With G0W0@ωB97X-D3(BJ)//ωB97X-D3(BJ), we obtain for gaseous AlH2Ph (name: dihydrido(phenyl)aluminium) (remark: not checked against measurements) a binding energy of occupied level 14 (counted from the highest, with levels of like energy grouped) of 26.3 eV.
Calculations on gaseous GaH3(OMe2) (name: (dimethyl ether)trihydridogallium) with G0W0@ωB97X-D3(BJ)//ωB97X-D3(BJ) (remark: not checked against measurements) yield a binding energy of occupied level 14 (counted from the highest, with levels of like energy grouped) of 33.3 eV.
Calculations on gaseous AlCl2(NSi2H6) (name: dichloro(disilylamido)aluminium) with G0W0@ωB97X-D3(BJ)//ωB97X-D3(BJ) (remark: not checked against measurements) yield a binding energy of occupied level 14 (counted from the highest, with levels of like energy grouped) of 25.2 eV, a binding energy of occupied level 15 (counted from the highest, with levels of like energy grouped) of 25.4 eV and a binding energy of occupied level 16 (counted from the highest, with levels of like energy grouped) of 26.0 eV.
Calculations on gaseous Al(C5Me5) (name: (pentamethylcyclopentadienyl)aluminium) with G0W0@ωB97X-D3(BJ)//ωB97X-D3(BJ) (remark: not checked against measurements) yield a binding energy of occupied level 14 (counted from the highest, with levels of like energy grouped) of 22.8 eV, a binding energy of occupied level 15 (counted from the highest, with levels of like energy grouped) of 23.0 eV, a binding energy of occupied level 16 (counted from the highest, with levels of like energy grouped) of 24.4 eV and a binding energy of occupied level 17 (counted from the highest, with levels of like energy grouped) of 27.1 eV.
With G0W0@ωB97X-D3(BJ)//ωB97X-D3(BJ), we obtain for gaseous TePh2 (name: diphenyltellurium) (remark: not checked against measurements) a binding energy of occupied level 14 (counted from the highest, with levels of like energy grouped) of 15.4 eV, a binding energy of occupied level 15 (counted from the highest, with levels of like energy grouped) of 16.8 eV, a binding energy of occupied level 16 (counted from the highest, with levels of like energy grouped) of 17.2 eV, a binding energy of occupied level 17 (counted from the highest, with levels of like energy grouped) of 18.4 eV, a binding energy of occupied level 18 (counted from the highest, with levels of like energy grouped) of 19.6 eV and a binding energy of occupied level 19 (counted from the highest, with levels of like energy grouped) of 20.2 eV.